formula, symmetry, case, functional, remark, result
Cu3Au-type Pt₃Ti, -, (001) in-plane biaxial strain of -2.4%, MACE-MPA-0 (machine-learned potential), -, energy relative to the unstrained structure 22.66 meV atom⁻¹; direction-averaged in-plane stress σ_ip (positive for tension) -10.40 GPa
rhombohedral GaIn₃O₆, #146, (0001) in-plane biaxial strain of +0.75%, DFT (PBEsol), -, energy relative to the unstrained structure 1.253 meV atom⁻¹; direction-averaged in-plane stress σ_ip (positive for tension) 2.603 GPa
rhombohedral Al₂Sc₃N₅, #166, (0001) in-plane biaxial strain of +1.2%, DFT (PBEsol), -, energy relative to the unstrained structure 4.623 meV atom⁻¹; direction-averaged in-plane stress σ_ip (positive for tension) 6.279 GPa
SnGe5, C2/m, "+1% biaxial strain in the (001) plane, other dimensions held", GFN1-xTB (tight binding), -, energy relative to the unstrained structure 2.446 meV atom⁻¹; direction-averaged in-plane stress σ_ip (positive for tension) 1.498 GPa
monoclinic Al₃Ga₂P₂As₃, #8, +3.6% biaxial (001) strain at constant perpendicular cell length, DFT (PBE), -, energy relative to the unstrained structure 27.30 meV atom⁻¹; direction-averaged in-plane stress σ_ip (positive for tension) 5.079 GPa
Ta6AgAl, Pm-3, -0.75% biaxial strain in the (001) plane, EAM (force field), -, energy relative to the unstrained structure 2.034 meV atom⁻¹; direction-averaged in-plane stress σ_ip (positive for tension) -2.345 GPa
CdZn2Te3, I-4m2, +4.5% shear strain between [001] and [110], PET-MAD-S 1.6 (machine-learned potential), -, energy relative to the unstrained structure 4.797 meV atom⁻¹; shear stress 1.112 GPa
trigonal Al₂PAs, #156, (0001) in-plane biaxial strain of +1%, GFN1-xTB (tight binding), -, energy relative to the unstrained structure 1.971 meV atom⁻¹; direction-averaged in-plane stress σ_ip (positive for tension) 1.442 GPa
monoclinic Mo₂WTaN₂, #11, "ε_[100] = +1.5%, uniaxial", DFT (PBEsol), doubtful, energy relative to the unstrained structure 3.074 meV atom⁻¹
tetragonal Al₂GaInN₄, #82, "ε_[100] = -2.4%, uniaxial", DFT-LDA, -, energy relative to the unstrained structure 3.106 meV atom⁻¹; uniaxial normal stress (compression negative) -3.448 GPa
rhombohedral AlBN₂, #160, (0001) in-plane biaxial strain of +1%, DFT (r2SCAN), -, energy relative to the unstrained structure 2.784 meV atom⁻¹; direction-averaged in-plane stress σ_ip (positive for tension) 5.786 GPa
tetragonal Ga₂Ca₃O₅Cl₂, #139, "uniaxial ε_[110] = +2%, ε_⊥ = 0", SevenNet-0+D3(BJ) (machine-learned potential), -, energy relative to the unstrained structure 3.705 meV atom⁻¹; uniaxial normal stress (compression negative) 4.173 GPa
monoclinic Sn₃GeSi₂N₈, #6, (100) in-plane biaxial strain of +1.5%, SevenNet-l3i5+D3(BJ) (machine-learned potential), -, energy relative to the unstrained structure 3.057 meV atom⁻¹; direction-averaged in-plane stress σ_ip (positive for tension) 2.343 GPa
orthorhombic tridymite (silicon(IV) oxide), #20, (001) in-plane biaxial strain of +2%, PBE+D3(BJ), -, energy relative to the unstrained structure 2.652 meV atom⁻¹; direction-averaged in-plane stress σ_ip (positive for tension) 1.536 GPa
tetragonal AlFeLa₂O₆, #87, +3% biaxial (110) strain at constant perpendicular cell length, MACE-MPA-0 (machine-learned potential), -, energy relative to the unstrained structure 24.95 meV atom⁻¹; direction-averaged in-plane stress σ_ip (positive for tension) 10.77 GPa
orthorhombic Sr₂OI₂, #72, +1% biaxial (100) strain at constant perpendicular cell length, MACE-MPA-0 (machine-learned potential), -, energy relative to the unstrained structure 1.285 meV atom⁻¹; direction-averaged in-plane stress σ_ip (positive for tension) 0.611 GPa
Sc2TaNbO8, P2, -1.2% uniaxial strain along [100], DFT-LDA, -, energy relative to the unstrained structure 0.725 meV atom⁻¹; uniaxial normal stress (compression negative) -1.716 GPa
L10 CuAu, #123, (001) in-plane biaxial strain of +2%, EAM (force field), -, energy relative to the unstrained structure 1.520 meV atom⁻¹; direction-averaged in-plane stress σ_ip (positive for tension) 0.738 GPa
zinc-blende indium monophosphide, #216, "ε_[001] = +2.4%, uniaxial", DFT (PBEsol), -, energy relative to the unstrained structure 2.664 meV atom⁻¹; uniaxial normal stress (compression negative) 1.438 GPa
rhombohedral aluminium oxide, #160, (0001) in-plane biaxial strain of +0.75%, DFT (PBEsol), -, energy relative to the unstrained structure 1.732 meV atom⁻¹; direction-averaged in-plane stress σ_ip (positive for tension) 3.979 GPa
VWS2Se2, -, "sheet, +1% uniaxial strain in its plane, at right angles to a shortest lattice vector", PET-MAD-S 1.6 (machine-learned potential), -, "energy relative to the unstrained structure 0.909 meV atom⁻¹; σ_2D (uniaxial, tensile positive) 0.955 N/m"
β-moly disilicide, -, "ε_[1-100] = +2.4%, uniaxial", DFT-LDA, -, energy relative to the unstrained structure 8.563 meV atom⁻¹; uniaxial normal stress (compression negative) 8.519 GPa
Ge4Si, Imma, -2.25% biaxial strain in the (010) plane, PBE0, doubtful: it includes the strain energy of another functional's geometry, energy relative to the unstrained structure 9.046 meV atom⁻¹
monoclinic Ti₂HfC₃, #12, "ε_[100] = +1%, uniaxial", PET-MAD-S 1.6 (machine-learned potential), -, energy relative to the unstrained structure 1.343 meV atom⁻¹; uniaxial normal stress (compression negative) 3.939 GPa